Simulation summary

HfPt2 (No. 139) | r2SCAN, from the optical spectrum | conduction-electron plasma energy: 4.84 eV
PtZnSn (F-43m) | r2SCAN+rVV10, from the optical spectrum | conduction-electron plasma energy: 8.18 eV
CaRhIn4 (No. 51) | r2SCAN, from the optical spectrum | conduction-electron plasma energy: 3.67 eV
Ca2Rh2Zn (No. 15) | r2SCAN, from the optical spectrum | conduction-electron plasma energy: 2.82 eV
Sc2PdPt (No. 38) | r2SCAN, from the optical spectrum | conduction-electron plasma energy: 4.61 eV
LiCaHg (P-6m2), wavelength: 633, thickness: 10 | PBEsol, from the optical spectrum | conduction-electron plasma energy: 5.28 eV
LiMgCd (No. 62) | r2SCAN, from the optical spectrum | conduction-electron plasma energy: 6.16 eV
ZrSiSe (P4/nmm) | r2SCAN+rVV10, from the optical spectrum | conduction-electron plasma energy: 2.07 eV
MgPtP (No. 216) | r2SCAN, from the optical spectrum | conduction-electron plasma energy: 5.89 eV
Ca3PbSn2 (No. 123) | r2SCAN, from the optical spectrum | conduction-electron plasma energy: 5.99 eV
Na3NiGaSi (No. 164) | r2SCAN+rVV10, from the optical spectrum | conduction-electron plasma energy: 4.47 eV
Sr4In2N (No. 141) | r2SCAN+rVV10, from the optical spectrum | conduction-electron plasma energy: 2.09 eV